DFT results

r2SCAN+rVV10 with HSE06 band edges gives an iodine-on-tellurium substitution in hexagonal molybdenum ditelluride (remark: such peaks were too low in GaN; this method missed its lab check on levels) a peak emission energy E_em for hole capture at charge 0 (if radiative) of 0.83 eV.